Calculated properties

We ran DFT (LDA) on NaLiTaNbO6 [R3] and found that its K_0 is 135 GPa.